Simulation summary

compound	case	method	remark	result
V_O with added N near the a-Al2O3/a-InGa3Zn2O8 interface	0.4 Å into the a-Al2O3 from interface 2	HSE06	one site in one model	net spin magnetic moment in charge state -1 0.00 μ_B; nearest-neighbor distance of the N atom, to Al, charge state -1 1.803 Å; IAO atomic charge of N for the defect in charge state -1 -1.06 e
V_O with added S near the a-HfO2/a-In2O3 interface	2.0 Å into the a-HfO2 from interface 1	HSE06	one site in one model	net spin magnetic moment in charge state +4 0.00 μ_B; nearest-neighbor distance of the S atom, to O, charge state +4 1.58 Å; IAO atomic charge of S for the defect in charge state +4 0.92 e
complex of hydrogen with a Si dangling bond (back-bonded to 2 Si + 1 O) in the near-interface region of HfO2 on Si(001)	0.5 Å beneath the top (001) surface of Si in contact with HfO2, interface 1	HSE06	one site in one model	net spin magnetic moment in charge state 0 0.00 μ_B
V_O with added N near the a-Al2O3/a-InGaZn4O7 interface	1.9 Å into the a-Al2O3 from interface 1	HSE06	one site in one model; its depth differs with its charge	net spin magnetic moment in charge state +2 1 μ_B; nearest-neighbor distance of the N atom, to O, charge state +2 1.325 Å; IAO atomic charge of N for the defect in charge state +2 -0.41 e; highest Hirshfeld atomic spin density, on N, q = +2 0.55 μ_B